DFT results

Calculations on the (100) surface of Ta4CS5 [C2/m] (14.6 Å film) with r2SCAN yield an electronic DOS in a window of about ±0.2 eV centered on the Fermi energy of 0.244 states/eV per atom.
With PBEsol, we obtain for Mg2ScPd [F-43m] (remark: without LO-TO splitting) a highest-frequency Γ mode without LO–TO splitting of 293 cm-1.
With r2SCAN, we obtain for neutral H in an interstitial position (Hᵢ) in Ga₄RhIr₂ [I4/mmm] (28-atom cell, from the pure elements) a defect formation enthalpy ΔHf of 0.56 eV.
Calculations on the (001) surface of YCo2In [Pmma] (14.1 Å film) with HISS (remark: doubtful: it includes the strain energy of another functional's geometry) yield a surface energy of 1.09 J/m2.
With HSE06+D3, we obtain for a sheet of Ga4TeSeS2 [Pm] (2 layers) (remark: doubtful) an ionization potential of 5.59 eV.
Calculations on Al₂BP₂As [I4̄m2] with LAK yield a calculated widest gap in the density of states around EF of 1.387 eV and a calculated E_LUMO − E_HOMO of 1.387 eV.
Calculations on the (110) facet of Li₂BrI [I4̄2d] (6.4 Å film) with r2SCAN yield a calculated lowest direct bandgap of 5.279 eV.
Calculations on PdTa₄ [P1̄] with PET-MAD-S 1.6 (machine-learned potential) yield a volume of 17.4 A^3/atom.
Calculations on the (101) facet of Au₄Mg₅Ge [P4/mmm] (9.5 Å film) with HISS yield a workfunction of 3.77 eV.
With optB88-vdW, we obtain for 2H-CuScO₂ a calculated widest gap in the density of states around EF of 2.502 eV and a calculated E_LUMO − E_HOMO of 2.502 eV. In the lab, CuScO2 (phase not stated) shows an optical gap of 3.3 eV.
Calculations on Ir₅Cr [Amm2] with LDA yield a calculated energy band gap of 0.00 eV.
With HSE06, we obtain for substitutional Mg on the In site (Mg(In)) in InTi₂N [P6₃/mmc] (1 in 8) an electronic DOS in a window of about ±0.4 eV centered on the Fermi energy of 0.395 states/eV per atom.